First-principles data

amorphous SiO2 bearing F, in a rearranged configuration, one impact of a neutral 25 eV Kr atom, normal incidence, aimed 0.1 Å from the highest Si atom, on a line passing 0.89 Å from an F 0.8 Å above the top and 0.10 Å from an Si 0.4 Å below the top, slab at 0 K, depths below the host's highest atom, negative above it by r2SCAN molecular dynamics (remark: the total energy wasn't well conserved; one trajectory, not a mean; a learned potential made the glass) => slab KE at t = 1.3 fs 0.00 eV, slab KE at t = 9.8 fs 0.00 eV, slab KE at t = 18.5 fs 0.09 eV, slab KE at t = 27.7 fs 2.67 eV, slab KE at t = 39.6 fs 8.48 eV, slab KE at t = 50.5 fs 9.23 eV
clean Mo(110), band of the symmetric stretch of H bonded to Mo and Si (mixed with the antisymmetric stretch of H bonded to Mo and Si; 2 modes per cell) at the reacting site before the step SiH3* → SiH2* + H* (earlier: SiH4 dissociates at its bond to H), cell area 1.1 nm² by r2SCAN+rVV10 (remark: not checked against measurements) => integrated IR absorption intensity per cell, polarised along the surface normal 20 km/mol
interstitial H in amorphous In-W oxide (In:W = 5:1), 165-atom sample no. 2 by HISS + transition-state theory with r2SCAN prefactors (remark: a learned potential made the glass; the activation energy is too high, to judge by measurements on In-Ga-Zn oxides) => log₁₀ Dq (cm² s⁻¹), q = +1, at 100 °C -23.3, log₁₀ Dq (cm² s⁻¹), q = +1, at 200 °C -18.6, log₁₀ Dq (cm² s⁻¹), q = +1, at 300 °C -15.5, log₁₀ Dq (cm² s⁻¹), q = +1, at 400 °C -13.4
the gas-phase protolysis SnH2(CH3)2 + H2 → SnH3(CH3) + CH4 by ωB97X-D3(BJ) => entropy of activation at 298 K and 1 bar (singlet pathway, from separated reactants) -111.1 J/(mol K), ZPE contribution to ΔH‡ relative to the separated reactants on the singlet surface 5.9 kJ mol⁻¹
θ-alumina, Hf–F complex (Hf_{Al}–F_{O}), charge -1, spin 1/2, on the O site with 3 Al at a mean 1.83 Å and the Al site with 6 O at a mean 1.93 Å, about C1 symmetry, nucleus: F with 2 Al at 1.88 to 1.93 Å and 1 Hf at 2.20 Å, part of the defect, 2.2 Å from the atom with the most spin by PBEsol on HSE06 geometries => local spin population from Voronoi analysis 0.054 electrons
HfN (Fm-3m), interstitial Ar, Ar takes a site of N and pushes that atom out, under 1 bar of Ar, if no compound forms by PBEsol on rescaled r2SCAN geometries (remark: not checked against measurements; the small cell strains the interstitial, raising its energy) => log10 of the argon solubility (atoms per host atom) at 100 °C -190.0, log10 of the argon solubility (atoms per host atom) at 400 °C -108.3, log10 of the argon solubility (atoms per host atom) at 800 °C -70.4
amorphous indium-zinc oxide (5:1 In:Zn), In atom (bonded to 6 O; 3.89 Å from the defect) at interstitial H (charge -1; as H on metal; nearest metals In at 1.8 Å, In at 2.3 Å, In at 2.5 Å, In at 3.1 Å and In at 3.1 Å) by r2SCAN (remark: not checked against measurements; a learned potential made the glass; usually not the lowest form at this charge; includes a lasting rearrangement of the glass; without the cell's charged background, about 0.2 eV higher per unit of positive charge; with the core hole its sign may differ) => In 1s binding energy shift in the initial-state approximation, relative to the In mean in the pristine film -0.05 eV, In 1s binding energy shift in the initial-state approximation, relative to the same atom without the defect -0.12 eV
AlH(CH3)2 adsorbed on Al/Ir-terminated IrAl(110) precovered with 7.8 CH3 per nm², 1.02 nm² cell by r2SCAN+rVV10//rev-vdW-DF2 (remark: the same calculation in rev-vdW-DF2 missed its lab check on clean surfaces; an adsorbed state may be short-lived; a bond is so stretched that an adsorbate may be little more than its pieces; it may split as it lands; it binds differently on the clean surface) => adsorption energy relative to that on the clean surface (positive = destabilized) 2.54 eV
pristine C54 TiSi2(001), C atom (bonded to 3 H and N; C-N 1.43 Å) of intact adsorbed W(NtBu)2(NMe2)2, 0.64 nm⁻² coverage by RPBE ΔSCF on r2SCAN+rVV10 geometries (remark: not checked against measurements; the thin slab distorts; the surface is metastable, as it has a lower form; partly dissociated, with a bond stretched by over 18%; a bond of the surface opens) => core-level C 1s binding-energy shift (relative to C bonded to 3 H and N in gaseous W(NtBu)2(NMe2)2, after adding the adsorbate-free surface's work function) -1.59 eV
amorphous In-Ga-Zn oxide (In:Ga:Zn = 2:1:3), Zn atom (bonded to 4 O; 3.26 Å from the defect) at an O vacancy (charge 0; the missing O was bonded to 1 In, 1 Ga and 1 Zn; nearest metals Ga at 1.7 Å, Zn at 1.7 Å, In at 2.2 Å, In at 3.0 Å and Zn at 3.3 Å) by r2SCAN (remark: such values missed their lab check; a learned potential made the glass) => C_Q (e²qQ/h) of ⁶⁷Zn 26.0 MHz, EFG asymmetry parameter η 0.20
shorted FeCAP made of (001)-oriented Pca21 Hf0.5Zr0.5O2 and (0001)-oriented, nitrogen-terminated WN electrodes, 8 cation layers thick, ordered alloy, NiAs-type WN strained to match the film, abrupt interfaces, single domain, polarization relative to cubic fluorite by LDA on r2SCAN+rVV10 geometries (remark: not checked against measurements; the electrode is strained by up to 7.2%; the relaxation didn't fully converge; an electrode reconstructed) => electric field in the film perpendicular to the interfaces (positive in the polarisation direction) 10.2 MV/cm
baddeleyite (zirconia), Pt incorporated on the Zr sublattice (Pt_{Zr}), charge +1, spin 1/2, about C1 symmetry, nucleus: Zr with 7 O at 2.03 to 2.38 Å, 2.38 Å from the atom with the most spin by DD-PBE0 on HSE06 geometries => local spin population from Voronoi analysis -0.006 electrons
wurtzite gallium nitride, S–Mg complex (S_{N}–Mg_{Ga}), charge 0, atom: S with 3 Ga at 2.23 to 2.24 Å and 1 Mg at 2.36 Å, part of the defect by HSE06 ΔSCF on r2SCAN geometries (remark: such values missed their lab check, which had only other elements) => S 2p XPS chemical shift vs. S on the N site (q = +1) -0.75 eV
4H-SiC (P63mc), Y on Si's site, on the quasi-cubic site of Si, net spin 0 μB at charge +1 and 1 μB at charge 0 by r2SCAN (remark: the spin is unsure; may be a broken-symmetry spin state; one charge would lose its carrier to a band; such values missed their lab check) => Franck–Condon relaxation energy in charge state +1 after a vertical transition from charge state 0 0.22 eV, Huang–Rhys factor S for relaxation in charge state +1 from the geometry of charge state 0 5.0, effective harmonic phonon energy of the q = +1 potential energy curve in the +1/0 configuration coordinate diagram 31 meV, Franck–Condon relaxation energy in charge state 0 after a vertical transition from charge state +1 0.27 eV, Huang–Rhys factor S for relaxation in charge state 0 from the geometry of charge state +1 6.4, effective harmonic phonon energy of the q = 0 potential energy curve in the +1/0 configuration coordinate diagram 31 meV
the aqueous cleavage of the Si-N bond of Si(OH)F2-NHSiH3 (a cluster model of silicon nitride) by HF with H3PO4, 3 further explicit waters, etchant at 1 mol/L, its parts already together, an alternative to the lowest path found, associative path by ωB97M-V/C-PCM//B3LYP-D4 (remark: this method missed its lab check; rough, as a constrained structure stands in for a saddle; ωB97M-V's Si-N barriers are far below those from measured etch rates) => free energy of activation ΔG_act (25 °C, max. rise from reactants or any prior minimum) 53.3 kJ mol⁻¹
reaction Ru(Me-amd)2(CO)2* → Ru(Me-amd)(CO)2* + Me-amd* on Ru(0001) precovered with 4.4 C2H5 per nm², 1.59 nm² cell, Me-amd: N,N'-dimethylacetamidinate by rev-vdW-DF2 (remark: this method missed its lab check on clean surfaces' barriers; the layer rearranges into a higher form than its reference, and a lower one may exist; the search may have missed a lower arrangement of the layer; DFT didn't follow the whole path) => forward barrier Ea,fwd, referenced to the adsorbed reactant 0.42 eV, transition-state energy relative to the gas-phase reactant -1.51 eV
an extra Sb atom in amorphous W64B20N16, relaxed from the largest voids, mean over sites by r2SCAN (remark: a learned potential made the glass) => electrons lost by Sb at its resting site (Bader analysis) -0.07 e, Bader volume of Sb at rest 19.3 Å3, magnetic moment of Sb at its equilibrium site 0 μB, relaxed NN distance around Sb 2.59 Å
*CH3N(CH2)CH3 → *CH3N(CH2)CH2 + *H on NiAl(100) (Al-terminated) by harmonic transition-state theory on r2SCAN+rVV10//rev-vdW-DF2 (remark: the same calculation in rev-vdW-DF2 missed its lab check on barriers) => log10 kf(200 °C) in s⁻¹ 2.3, log10 kf(300 °C) in s⁻¹ 4.1, log10 kf(400 °C) in s⁻¹ 5.4, log10 kb (s⁻¹ per site, unit coverages) at 300 °C -2.8
hydroxyl-covered β-Ga2O3(010) slab with 5.8 terminal and 5.8 bridging OH per nm² of surface, Cl atom (in Cl5Si2; bonded to Si; one of 4 alike) of the adsorbed product of the step O-H* + Si2Cl6 → O-Si(SiCl3)Cl2* + HCl (SiCl3 = trichlorosilyl), 0.73 nm⁻² coverage by PBEsol ΔSCF on r2SCAN+rVV10 geometries (remark: not checked against measurements; the product may have lower forms) => Cl 2p3/2 core-electron binding energy shift (ΔCEBE) relative to Cl bound to Si in an isolated Si2Cl6 molecule -1.51 eV
the gas-phase dissociation MgH(NiPr2) → MgH + NiPr2 by ωB97M-V//ωB97X-D3(BJ) (remark: not checked against measurements) => D_0 3.15 eV
clean (110) facet of RuAl, ordered monolayer of the phosphonic acid C8H19O3P (R-PO(OH)2 → RPO3H* + ½ H2, R = octyl), coverage 3.99 molecules nm⁻², 1 per surface cell by r2SCAN+rVV10 on rev-vdW-DF2 geometries (remark: this kind of calculation missed its lab check; r2SCAN+rVV10's magnetism here may be an artefact; such changes were mostly too negative) => coating-induced work function change -1.06 eV
gaseous PMe2(SiMe3), name: dimethyl(trimethylsilyl)phosphine by binary-encounter-Bethe (BEB) theory on Hartree-Fock orbitals with an ωB97M-V threshold (remark: not checked against measurements) => total electron impact ionisation cross-section at 10 eV 0.622 Å², total electron impact ionisation cross-section at 12 eV 1.39 Å², total electron impact ionisation cross-section at 15 eV 3.30 Å², total electron impact ionisation cross-section at 20 eV 8.36 Å², total electron impact ionisation cross-section at 30 eV 15.4 Å², total electron impact ionisation cross-section at 50 eV 20.8 Å²
prereaction complex for gas-phase formation of Ta(NH2NH)(CH3)2Cl2 and CH4 from Ta(CH3)3Cl2 and N2H4 by protonolysis, singlet state by ωB97X-D3(BJ) => tantalum–carbon distance for the bond that the reaction cleaves 2.18 Å, Ta-C MBO (bond broken on reaction) 1.10, hydrogen–nitrogen distance for the bond that the reaction cleaves 1.01 Å, H-N MBO (bond broken on reaction) 0.94, distance between the Ta and N atoms that become bonded in the reaction 2.32 Å, Mayer bond order of the Ta–N bond formed in the reaction 0.75
amorphous In-Zn oxide (In:Zn = 1:2), O atom (of a hydroxyl; neighbours Zn at 2.01 Å (which has 4 O), Zn at 2.11 Å (4 O), In at 2.21 Å (6 O); H at 0.975 Å; 0.98 Å from the defect) at interstitial H (charge -1; as a hydroxyl; nearest metals In at 2.4 Å, Zn at 2.5 Å, Zn at 2.5 Å, In at 2.6 Å and Zn at 3.4 Å) by r2SCAN (remark: such values missed their lab check; a learned potential made the glass; it may ionize in a larger cell; metals trap two of the electrons, and in HSE06 such forms are almost never as stable as charge +1) => C_Q(¹⁷O) -5.78 MHz, EFG asymmetry parameter η 0.23
gas-phase insertion pathway from MoBr4 + SiF2 to Mo(SiBrF2)Br3 by r2SCAN-D4//ωB97X-D3(BJ) (remark: the same calculation in ωB97M-V missed its lab check on transition metals' reaction enthalpies) => ΔH_rxn at 298 K -149.8 kJ mol⁻¹
amorphous gallium-zinc oxide (1:5 Ga:Zn), O atom (bonded to 4 Zn at 1.96 to 2.03 Å) (the 2nd highest in coupling of 3 such), pristine, quenched model 7 by HSE06 on r2SCAN geometries (remark: such values missed their lab check; a learned potential made the glass) => C_Q(¹⁷O) -2.36 MHz
Sc(N(CH3)2)2 adsorbed on Sc/Si-terminated ScSi(010) (axes c < a < b) by RPBE//rev-vdW-DF2 (remark: the same calculation in rev-vdW-DF2 missed its lab check) => energy of formation from Sc(s), CH4(g), NH3(g) and H2(g) 3.16 eV
alpha-quartz GeO2 (P3121), Al on Ge's site, net spin 2 μB at charge +1 and 1 μB at charge 0, in a metastable form at charge 0 by r2SCAN (remark: one charge would lose its carrier to a band) => mass-weighted displacement ΔQ between charge states +1 and 0 1.51 amu^½ Å, largest single-atom relaxation between charge states +1 and 0 0.12 Å
H–N bond cleavage in adsorbed NH on Rh(100), leaving H* and N* by harmonic transition-state theory on optB88-vdW//rev-vdW-DF2 (remark: the same calculation in rev-vdW-DF2 missed its lab check on barriers) => log10 kf(200 °C) in s⁻¹ -0.1, log10 kf(300 °C) in s⁻¹ 2.3, log10 kf(400 °C) in s⁻¹ 4.0, log10 kb (s⁻¹ per site, unit coverages) at 300 °C 2.7
clean Ir(111), band of the antisymmetric Si-C stretch of CH3 bonded to Si (mixed with the rock of CH3 bonded to Si; 2 modes per cell) at the reacting site before the step SiMe3* → SiMe2* + Me* (earlier: SiMe3(NMe2) dissociates at its bond to NMe2), cell area 1.0 nm² by r2SCAN+rVV10 (remark: not checked against measurements) => integrated IR absorption intensity per cell, polarised along the surface normal 0.2 km/mol
baddeleyite-type hafnium oxide, Nb–In complex (Nb_{Hf}–In_{Hf}), charge -1, spin 1/2, about C1 symmetry, nucleus: Nb with 7 O at 1.94 to 2.27 Å, part of the defect and with the most spin by HSE06 (remark: transition-metal guests' couplings missed their lab check; much of the isotropic part may be the PAW potential's error; the PAW potential put a test molecule's isotropic part far off; the orbital term is left out, and may be large) => principal component of A(⁹³Nb) with the smallest absolute value -30.1 MHz, intermediate-magnitude ⁹³Nb A-tensor eigenvalue -348 MHz, largest-magnitude ⁹³Nb A-tensor eigenvalue -380 MHz, core-polarisation contribution to A_iso(⁹³Nb) -49.4 MHz
amorphous phase of As2Se3, one H2 molecule, diffusion bottleneck in a single cell, its center 2.31 Å from the closest atom of the guest-free glass, closest contact d(H–Se) = 2.45 Å by r2SCAN on r2SCAN+rVV10 geometries (remark: not checked against measurements; a learned potential made the glass; a lower path may be missing) => percolation barrier for permeation through the glass, measured from the free gas 0.61 eV, ETS − E_min for diffusion (TS: highest point of the easiest path through the glass, min: lowest-energy site) 0.58 eV